r2SCAN+rVV10 run on single-layer WSe₂ stacked on polar single-layer CuBiP₂Se₆, commensurate 2×2 on 1×1 cell with the polar layer strained, on reversal of that layer's dipole to point toward WSe₂ instead of away (remark: not checked against measurements) finished: area-normalized energy change = -1.05 meV/Å^2, change in the electrostatic potential jump across the slab (upper minus lower vacuum) = 0.578 V, change in conduction band offset (WSe₂ CBM minus polar-layer CBM) = -0.344 eV, change in the interlayer electrostatic potential offset (mean over WSe₂ atoms minus mean over polar-layer atoms) = 0.300 V